First-principles data

* AgAu [Pmma]: r²SCAN enthalpy of formation -0.1 eV/atom [observed: Ag0.5Au0.5 (alloy, Fm-3m): formation enthalpy -0.95 kcal/mol (solid solution)]
* As2BeCs2K2 [R-3m]: r2SCAN+rVV10 enthalpy of formation -0.5 eV/atom